Computed values

compound, symmetry, case, method, remark, result, measured
hexagonal titanium bismuth sulfide (TiBiS2), P-6m2, +5.4% shear strain between [11-20] and [0001], DFT-LDA, -, frequency of the lowest Γ-point optical mode (negative values denote imaginary frequencies) 42.25 cm⁻¹, -
3R-copper(I) aluminate, -, -2% biaxial strain in the (11-20) plane, DFT (r2SCAN), -, "frequency of the lowest Γ-point optical mode (negative values denote imaginary frequencies) 149.1 cm⁻¹; κ_l,avg (300 K) 73.29 W/(m K); basal-plane (⊥ c) lattice thermal conductivity at T = 300 K 66.83 W/(m K); phonon thermal conductivity along the c-axis at 300 K 86.22 W/(m K); Tr(κ_L)/3 at 300 K with zero isotopic mass variance 74.64 W/(m K)", "unstrained CuAlO2 (delafossite, R-3m): thermal conductivity 3.5 W/(m K) (298 K)"
TiPdGe, P-62m, +0.5% uniaxial strain along [11-20], DFT (PBEsol), -, frequency of the lowest Γ-point optical mode (negative values denote imaginary frequencies) 85.83 cm⁻¹, -
AuIn2, Fm-3m, "+1.5% uniaxial strain along [110], other dimensions held", DFT (PBEsol), -, frequency of the lowest Γ-point optical mode (negative values denote imaginary frequencies) 111.3 cm⁻¹, -
rhombohedral TiAs2S6, R3, -, rVV10, -, frequency of the lowest Γ-point optical mode (negative values denote imaginary frequencies) 85.80 cm⁻¹, -
In2PbGeTe2, Cm, -, r2SCAN+rVV10, -, frequency of the lowest Γ-point optical mode (negative values denote imaginary frequencies) 28.68 cm⁻¹, -
hexagonal LaIrZn intermetallic, P-6m2, +1.6% uniaxial strain along [1-100], rev-vdW-DF2, -, frequency of the lowest Γ-point optical mode (negative values denote imaginary frequencies) 64.51 cm⁻¹, -
trigonal ordered W0.75Mo0.25S1.25Se0.75, P3m1, -, rVV10, -, frequency of the lowest Γ-point optical mode (negative values denote imaginary frequencies) 15.42 cm⁻¹, -
orthorhombic yttrium silver germanide (Y2AgGe), Amm2, -, MACE-MPA-0 (machine-learned potential), -, frequency of the lowest Γ-point optical mode (negative values denote imaginary frequencies) 78.59 cm⁻¹, -
rhombohedral Zn5Mg2S5Te2, R3m, -, DFT (PBEsol), -, frequency of the lowest Γ-point optical mode (negative values denote imaginary frequencies) 28.86 cm⁻¹, -
monoclinic Pt2NbS3Se3, Cm, -, rVV10, -, frequency of the lowest Γ-point optical mode (negative values denote imaginary frequencies) 62.35 cm⁻¹, -
trigonal Ca2SF2, P-3m1, +4.5% shear strain between [0001] and [1-100], HSEsol, -, frequency of the lowest Γ-point optical mode (negative values denote imaginary frequencies) 151.5 cm⁻¹, -
tetragonal Zr6Ti4CuAg intermetallic, I4/mmm, -, DFT (PBEsol), -, frequency of the lowest Γ-point optical mode (negative values denote imaginary frequencies) 77.59 cm⁻¹, -
orthorhombic barium nickel silicide (Ba2NiSi3), Pmm2, -, SevenNet-l3i5 (machine-learned potential), -, frequency of the lowest Γ-point optical mode (negative values denote imaginary frequencies) 57.81 cm⁻¹, -
monoclinic ordered Al2S2Te0.5Se0.5, Cm, -3% biaxial strain in the (100) plane, HSE06+D3(BJ), -, frequency of the lowest Γ-point optical mode (negative values denote imaginary frequencies) 55.58 cm⁻¹, -
rhombohedral Lu2RuNi3 intermetallic, R-3m, -1.2% biaxial strain in the (10-10) plane, PET-OMat-S (machine-learned potential), -, frequency of the lowest Γ-point optical mode (negative values denote imaginary frequencies) 93.71 cm⁻¹, -
CdPSe3, R-3, -, MACE-MPA-0+D3(BJ) (machine-learned potential), -, frequency of the lowest Γ-point optical mode (negative values denote imaginary frequencies) 29.82 cm⁻¹, -
hexagonal iridium monoboride, P63/mmc, -, PET-OMat-S (machine-learned potential), -, frequency of the lowest Γ-point optical mode (negative values denote imaginary frequencies) 145.3 cm⁻¹, -
Ni3Sn-type InSc3, -, -, DFT (r2SCAN), -, frequency of the lowest Γ-point optical mode (negative values denote imaginary frequencies) 85.90 cm⁻¹, -
tetragonal MgTi2W intermetallic, P4/mmm, -, SevenNet-0 (machine-learned potential), doubtful: it relaxed to a cell whose proportions differ from the given one's by over 8%, frequency of the lowest Γ-point optical mode (negative values denote imaginary frequencies) 79.14 cm⁻¹, -
orthorhombic barium metatantalate, Pbam, -, DFT (r2SCAN), -, frequency of the lowest Γ-point optical mode (negative values denote imaginary frequencies) 51.37 cm⁻¹, -
rhombohedral ordered Cd0.25Zn0.75Te, R3m, -, DFT (PBEsol), -, frequency of the lowest Γ-point optical mode (negative values denote imaginary frequencies) 27.84 cm⁻¹, -
hcp elemental silver, P63/mmc, "+2% biaxial strain in the (11-20) plane, other dimensions held", PET-OMat-S (machine-learned potential), -, frequency of the lowest Γ-point optical mode (negative values denote imaginary frequencies) 42.64 cm⁻¹, -
monoclinic Sc6NiRu2Ir3 intermetallic, C2/m, -, CHGNet 0.3.0 (machine-learned potential), -, frequency of the lowest Γ-point optical mode (negative values denote imaginary frequencies) -41.30 cm⁻¹, -